DFT results

tetragonal MnCuCdAl (110) surface [P4mm, #99], slab thickness = 8.0 Å
functional: DFT (PBEsol)
mean distance to the nearest neighbour: 2.564 Å
distance between the film's outermost nuclei: 6.360 Å
shortest distance between two atoms: 2.470 Å

MnP-type CrP [Pnma], (100) surface, 5.3 Å film
functional: DFT (PBEsol)
remark: doubtful
mean distance to the nearest neighbour: 2.293 Å
distance between the film's outermost nuclei: 4.412 Å
shortest distance between two atoms: 2.233 Å

C54 titanium digermanide (001) surface, slab thickness = 4.4 Å
functional: DFT (PBE)
mean distance to the nearest neighbour: 2.599 Å
distance between the film's outermost nuclei: 2.387 Å
shortest distance between two atoms: 2.599 Å

tetragonal MoNi (100) surface [P4/nmm, #129], slab thickness = 11.0 Å
functional: DFT (PBE)
mean distance to the nearest neighbour: 2.494 Å
distance between the film's outermost nuclei: 9.123 Å
shortest distance between two atoms: 2.447 Å